Simulation summary

Formula  Symmetry  Case  Method  Result
In2GeSTe2  I4mm  bromine at the sulfur position, 1 in 5  LDA  density of states within about 0.4 eV of the Fermi level 0.400 states/eV per atom
NbNiSi  P4/nmm  -  PBEsol+DMFT  largest lasting moment of a d shell in the paramagnet 0.100 μB; largest instantaneous moment of a d shell 1.721 μB; mass enhancement of the quasiparticles 1.235